Computed values

Within r²SCAN, YNiC2 (space group Amm2) is found to have a formation energy per atom of -0.50 eV atom⁻¹.